Simulation summary

AgNCO (Pm, no. 6), ordered, space group Pm, 100% unlike pairs / r2SCAN+D3(BJ) / theoretical bandgap: 2.52 eV
GaBP2 (P3m1, no. 156), ε_biax = -0.8% in the (11-20) plane / evGW0@r2SCAN / theoretical min. direct gap: 1.351 eV
MnFeNi6 (P4/mmm, no. 123), 8 GPa / PBEsol / electronic density of states near the Fermi level (within about 0.4 eV): 0.922 states/eV per atom / spin polarization ratio near the Fermi energy: -12.05 % / largest local magnetic moment (spin contribution): 3.072 Bohr magnetons
rutile TaO2 (P42/mnm) / LAK (remark: doubtful: it includes the strain energy of another functional's geometry) / formation energy from the elements: -2.89 eV/atom